Compound; Case; Theory; Remark; Distance from Al to its nearest bonded O neighbour [Å]; Largest bonded Al–O distance [Å]; Length of the Al-O bond to the adsorbed species [Å]
bare, unpassivated amorphous Al2O3; "surface Al atom (bonded to 4 O, and to O of the adsorbate; 1.1 Å below the adsorbate-free surface's top heavy atom) beside intact adsorbed MeOH, coverage 0.90 per nm²"; r²SCAN+rVV10; "one small patch, and a learned potential made the glass; at best metastable, as a reacted form is lower"; 1.73; 1.90; 1.93